Simulation summary

Crystal & Case & Method & Remark & Intrinsic-atomic-orbital (IAO) charge of Si (ground state) [e] \\
\hline
atomistic model 4 of SiO2 on the (001) surface of silicon & Si atom (bonded to 1 O at 1.67 Å and 3 Si at 2.31 to 2.40 Å; 2.0 Å into the Si from the interface) in a stack & HSE & one small model of the interface & 0.57 \\